DFT results

compound, system, functional, remark, result
baddeleyite-type HfO2, "(Ti_Hf + V_O) complex, charge -1, spin 1/2, on the O site with 3 Hf at a mean 2.08 Å, about C1 symmetry, nucleus: Hf with 7 O at 2.05 to 2.24 Å, 3.55 Å from the atom with the most spin", r2SCAN on HSE06 geometries, -, net spin on the atom (in its Voronoi cell) 0.004 electrons
a-InGaZnO4 model prepared by cooling at 3 K/ps, "O atom (bonded to 1 In and 2 Zn; 2.77 Å from the defect) at interstitial H (charge -1; as H on metal; nearest metals Zn at 1.8 Å, Zn at 2.0 Å, Ga at 2.0 Å, Ga at 2.8 Å and Zn at 3.1 Å)", HSE06 on r2SCAN geometries, such values missed their lab check; a learned potential made the glass; usually not the lowest form at this charge, quadrupole coupling C_Q of ¹⁷O 1.33 MHz
ZrO2 (polar orthorhombic Pca2₁) doped with Be on 3.12% of the cation sublattice and charge-balanced by vacancies on 1.56% of O sites, "zero stress, single Zr31BeO63 SQS, single domain, axis 1 ∥ long axis, axis 3 ∥ P (fluorite reference)", GGA-PBEsol, not checked against measurements, elastic constant C11 333 GPa; elastic constant C22 339 GPa; elastic constant C33 320 GPa; elastic constant C23 98 GPa; elastic constant C13 115 GPa; elastic constant C12 142 GPa
the reaction CCC* → C2* + C* on Si-terminated PtSi(011) (axes b < a < c), -, optB88-vdW//rev-vdW-DF2, "the same calculation in rev-vdW-DF2 missed its lab check; the surface itself rearranges; the barrier may be too low, as DFT didn't follow the whole path", activation barrier from the adsorbed reactant 2.62 eV